DFT results

zinc-blende GeC ((001)-plane biaxial strain: -2%) was studied in GFN1-xTB (tight binding), where its mean atomic volume equals 12.1 A^3/atom.
trigonal SnSi₅C₆ (space group P3m1) was studied in PET-OMat-S (machine-learned potential) (remark: without LO-TO splitting), where its top zone-centre optical mode equals 923 cm-1.